Computed values

F at the Σ7 (321) symmetric tilt boundary with a [-111] tilt axis in fcc iridium (Ir-site substitution, solute areal density 1.21 nm⁻²) was studied in PBEsol + spin-orbit coupling + Landauer transport (remark: the same calculation in r2SCAN missed its lab check on pure metals' clean boundaries; may not be converged), where its impurity-induced excess boundary resistance (resistance × area) equals 0.021 fΩ m², its area-specific resistance equals 0.764 fΩ m², its mean electron reflection probability equals 59.4 % and its Landauer conductance divided by cross-sectional area equals 0.7770 ×10¹⁵ S/m².